| formula | space group | system | theory | remark | result |
|---|---|---|---|---|---|
| C1 Si1 | F-43m | Al substituting for Si at the (111) coherent twin boundary, a rotation twin, charge -1 | HSE06 on r2SCAN geometries | not checked against measurements | dopant segregation energy at the site closest to the fault plane, taken from the side of the polar fault with the lower dopant energy, negative values meaning segregation is favored -0.014 eV |
| Ru | Fm-3m | magnesium replacing ruthenium at the intrinsic stacking fault on the (111) plane | RPBE on rescaled r2SCAN geometries (VASP) | not checked against measurements; the reference site may not be converged | E_seg at the site nearest the fault plane, negative for binding 0.409 eV; ΔE_seg (most favorable site near the fault, negative = segregation favored) -0.105 eV |